Computed values

Calculations on Pd_Ga in gallium nitride (charge -1, spin 1, about Cs symmetry, nucleus: Ga with 4 N at 1.91 to 1.97 Å, 3.2 Å from the atom with the most spin, mean of 2 alike) with HSE06 yield a ⁶⁹Ga quadrupole coupling constant of -12.3 MHz, an asymmetry of the EFG tensor of 0.48, a spin-up minus spin-down electron count in the atom's Voronoi cell of 0.002 electrons, a site-projected net spin of s character (PAW sphere) of -0.002 electrons, an atomic p spin population ρ_p (PAW sphere) of -0.001 electrons and a d contribution to the site's PAW-sphere spin magnetisation of 0.003 electrons.
With HSE06, we obtain for Sn on Ga's site next to interstitial O in β-Ga2O3 [C2/m] (charge 0, spin 1/2, on the Ga site with 6 O at a mean 2.00 Å, about C1 symmetry, nucleus: Ga with 5 O at 1.83 to 2.22 Å, 2.22 Å from the atom with the most spin) (remark: this charge is never the stable one) a ⁶⁹Ga quadrupole coupling constant of 23.1 MHz, an asymmetry of the EFG tensor of 0.54, a spin-up minus spin-down electron count in the atom's Voronoi cell of -0.008 electrons, a site-projected net spin of s character (PAW sphere) of -0.004 electrons, an atomic p spin population ρ_p (PAW sphere) of -0.006 electrons and a d contribution to the site's PAW-sphere spin magnetisation of 0.001 electrons.